Simulation summary

| crystal | symmetry | system | functional | remark | result |
|---|---|---|---|---|---|
| K2NiF4-type Sr₂TiO₄ | - | +1.5% shear strain between [001] and [110] | DSH | - | computed min. direct gap 4.915 eV |
| Pb5C2Ge3 | Cm | - | DFT-LDA | - | heat of formation 0.80 eV per atom |
| GaPSSe₃ | P1 | - | PBE0 | without LO-TO splitting | ω_max(Γ) 527 cm^-1 |
| TaMoN₂ | P321 | - | r²SCAN | - | volume 11.1 Å³/atom |
| VRh | Cmmm | - | optB88-vdW | - | average DOS within approximately ±0.2 eV of the Fermi level 0.750 states/eV per atom; average vF 2.806 10⁵ m/s |
| SrPtSn₂Si | I4mm | - | GGA-PBEsol | - | average DOS within approximately ±0.2 eV of the Fermi level 0.278 states/eV per atom; Voigt–Reuss–Hill shear modulus 34.32 GPa; modulus of elasticity (Hill average) 90.02 GPa; stiffness matrix element C11 120.5 GPa; stiffness matrix element C12 49.40 GPa; stiffness matrix element C13 63.59 GPa |
| SnSi₅N₈ | Pm | - | HSEsol+SOC | - | computed min. direct gap 4.631 eV |
| NbPt | P4/nmm | - | PET-OMAD-S (machine-learned potential) | without LO-TO splitting | ω_max(Γ) 245 cm^-1 |
| Sc₄PtAg₃ | P4/mmm | - | HSE | - | average DOS within approximately ±0.2 eV of the Fermi level 0.614 states/eV per atom |
| half-Heusler TiIrAs | - | - | r²SCAN | - | unit-cell parameter a 5.905 Å; ρ_calc 10.16 g cm⁻³; avg. NN distance rNN 2.557 Å |
| CoMn8 | I4/mmm | on the lattice of CoNi8 | GGA-PBEsol | - | lowest zone-center optical phonon frequency (negative if imaginary) 119.9 cm^-1 |
| CaAg2Ge2 | I4/mmm | -2% uniaxial strain along [110] | DFT-LDA | - | average DOS within approximately ±0.2 eV of the Fermi level 0.305 states/eV per atom |